First-principles data

[DFT-r2SCAN] chalcopyrite BeSnAs2 in I-42d, (102) surface: surface energy = 0.9 J/m2
[DFT-r2SCAN] NiRu3Ga4 in Pmmm, no. 47, (111)-oriented surface, without spin polarization: surface energy = 2.0 J/m2
[DFT-r2SCAN] Cd2Si2Sb3P in C2, no. 5, (310)-oriented surface (remark: may be polar): surface energy = 0.6 J/m2
[DFT-r2SCAN] Mo3Si4 in I4/mmm, no. 139, (103)-oriented surface: surface energy = 2.5 J/m2
[DFT-r2SCAN] LiCr3O(PO4)3 in P2_1/m, no. 11, (100)-oriented surface: surface energy = 0.8 J/m2
[r2SCAN+rVV10] cotunnite-type strontium dihydride in Pnma, no. 62, (102)-oriented surface: surface energy = 0.6 J/m2
[DFT-r2SCAN] Ni4AlGe3 in R3, no. 146, (10-11)-oriented surface, without spin polarization: surface energy = 0.9 J/m2
[DFT-r2SCAN] Li2CaGeO4 in I-42m, (001) surface (remark: may be polar): surface energy = 2.1 J/m2